A Zn atom (with a share of the trapped electrons; neighbours O at 1.95, 1.99 and 2.11 Å; nearest metal Zn at 2.52 Å; 2.46 Å from the defect) at an O vacancy holding one H (charge -1; as H on metal; the missing O was bonded to 1 Ga and 3 Zn; nearest metals Zn at 2.0 Å, Ga at 2.2 Å, Zn at 2.5 Å, Zn at 2.5 Å and Zn at 2.7 Å) in low-density amorphous structure of InGaZnO<sub>4</sub> at 5.53 grams per cubic centimetre was studied in r2SCAN (remark: not checked against measurements; a learned potential made the glass; it may ionize in a larger cell; metals trap two of the electrons, and in HSE06 such forms are almost never as stable as charge +1; without the cell's charged background, about 0.2 eV higher per unit of positive charge; with the core hole its sign may differ), where its initial-state Zn 1s binding-energy shift (relative to its element's mean in the defect-free film) equals 0.16 eV and its initial-state Zn 1s binding-energy shift (relative to the same atom without the defect) equals 0.18 eV.